Computed values

HSEsol run on Y3C2 in R-3m finished: calculated bandgap = 0.00 eV
PBEsol run on CsRbCdSnCl6 in R3 finished: calculated bandgap = 1.83 eV
PBEsol run on Hf2AgNi3Al2 in P-4m2 finished: mean atomic volume = 14.6 Å³ per atom
PET-OMat-S (machine-learned potential) run on ordered HgGe0.5Si0.5As2 in I-4, +2% uniaxial strain along [001], other dimensions held finished: min. optical phonon freq. at Γ (imag. as negative) = 24.52 cm^-1
HISS run on CrB-type NiB (remark: without LO-TO splitting) finished: highest optical phonon frequency at Γ = 818 cm^-1
PBEsol run on Y2InN in P63/mmc finished: min. optical phonon freq. at Γ (imag. as negative) = 51.15 cm^-1, phonon-limited basal-plane resistivity at 300 K = 28.24 μΩ cm, phonon-limited resistivity along the c axis at 300 K = 172.4 μΩ cm, EPC constant λ = 0.586, conduction-electron mean free path at 300 K = 4.231 nm
r2SCAN+rVV10 run on Ca4PbTeSe4 in I4/m finished: directional harmonic mean hole mass ⟨1/m_h*⟩⁻¹ = 0.192 m_0
HSE06 run on InGa2B2P5 in R3m, at 1.5 GPa finished: calculated bandgap = 0.86 eV
QSGW run on CaCu2SiS4 in I-42m finished: calculated smallest direct gap = 3.757 eV
SCAN0 run on ordered Mg0.5Zn0.5S0.75Te0.25 in R3m finished: calculated smallest direct gap = 2.166 eV
PBEsol run on MgNiTh2N4 in Pmm2 finished: elastic Debye temperature θ_D = 272.0 K
HSE06+D3(BJ) run on AlTe in R-3m, started as R-3m finished: calculated smallest direct gap = 2.248 eV